{"compound": "gas-phase DI process e⁻ + GeF(NH2) → 2e⁻ + GeF⁺ + NH2", "method": "r²SCAN-D4//ωB97X-D3(BJ)", "remark": "not checked against measurements", "0 K thermochemical limit for the reaction [eV]": 11.40}
{"compound": "gaseous AuI", "system": "name: gold monoiodide", "method": "binary-encounter-Bethe (BEB) theory on Hartree-Fock orbitals with an ωB97M-V threshold", "remark": "not checked against measurements; its ionization threshold is unsure; Hartree-Fock's electronic state may differ from DFT's", "peak total electron-impact ionisation cross-section [Å²]": 11.6, "electron energy at which the ionization cross section peaks [eV]": 60}
{"compound": "rock-salt titanium carbide", "system": "Au substitutional on Ti", "method": "RPBE", "remark": "not checked against measurements", "elastic dipole P, with P_ij = P δ_ij (positive for expansion of the host) [eV]": 5.5}
{"compound": "a-HfO2 (6.7 OH/nm²)", "system": "reaction O-H* + Hf(NEtMe)4 → O-Hf(NEtMe)3* + HNEtMe (Hf(NEtMe)4 = tetrakis(ethylmethylamido)hafnium) at a full inhibitor layer of butanethiol (bound by BuSH + OH* → C4H9S* + H2O; 3.3 per nm²), less one molecule per cell,, 1.19 nm² cell, gas at 10 Pa", "method": "transition-state theory on HSE06-D3(BJ)//r²SCAN+rVV10", "remark": "not checked against measurements; one patch of a glass that a learned potential made; with estimated vibrations", "Arrhenius E_a of the reaction from the adsorbed state at 250 °C [eV]": 0.15, "decadic logarithm of the rate coefficient in s⁻¹ for reaction out of the adsorbed state at 250 °C": 9.6, "log10 of the reverse rate constant in s⁻¹ at 250 °C": 6.6, "decadic logarithm of the reaction probability per incident molecule at 250 °C": -0.3}
{"compound": "monoclinic InGaZnO4 (IGZO)", "space_group": "P2/m, #10", "system": "Se substitutional on O, with its cations ordered, on the O site with 1 Ga + 3 In neighbours at a mean 2.15 Å, net spin 0 μB at charge +6 and 1 μB at charge +5, in a metastable form at charge +6", "method": "DD-r²SCAN", "remark": "it has rearranged away from the named sites; the same atoms are lower as another defect; a lower electronic state was found; one charge is never the lowest (negative U); an unsure charge correction; one vibration describes it poorly; from an extrapolated curve; such barriers missed their lab check, and real ones can be far lower", "electron capture barrier E_b (classical, CCD, initial charge state q = +6) [eV]": 0.00, "nonradiative electron capture barrier in the Marcus approximation, charge state +6 before capture [eV]": 0.00, "Marcus hole-capture barrier, q = +5 [eV]": 0.11}
{"compound": "Kr–In pair (neutral atoms, isolated)", "system": "lowest electronic state found", "method": "scalar-relativistic r²SCAN", "energy gap between the two lowest electronic configurations found at 0.3 Å [eV]": 0.75, "energy gap between the two lowest electronic configurations found at 0.35 Å [eV]": 0.34, "energy gap between the two lowest electronic configurations found at 0.45 Å [eV]": 0.46, "energy gap between the two lowest electronic configurations found at 0.5 Å [eV]": 0.86, "energy gap between the two lowest electronic configurations found at 0.6 Å [eV]": 0.04, "energy gap between the two lowest electronic configurations found at 0.7 Å [eV]": 0.32}
{"compound": "B4 zinc oxide", "system": "pair made of a Cu substitutional on Zn and interstitial H, charge +1, spin 1/2, about Cs symmetry, nucleus: H with 1 O at 0.96 Å and 1 Cu at 1.99 Å, part of the defect, 1.99 Å from the atom with the most spin", "method": "r²SCAN on HSE06 geometries", "¹H Fermi contact coupling [MHz]": 0.55, "axial component b of the ¹H hyperfine tensor (with A∥ = a + 2b) [MHz]": 4.72, "net spin within the atom's Voronoi cell [electrons]": -0.009}
{"compound": "the gas-phase reaction TaF4(hmds) → TaF4 + hmds", "system": "hmds: bis(trimethylsilyl)amido", "method": "a collision-limit estimate on CCSD(T)//PBE0-D3(BJ)", "remark": "not checked against measurements", "log10 of an upper bound on the high-pressure rate constant in s⁻¹ at 200 °C": -28.2, "log10 of an upper bound on the high-pressure rate constant in s⁻¹ at 300 °C": -19.6, "log10 of an upper bound on the high-pressure rate constant in s⁻¹ at 400 °C": -13.5}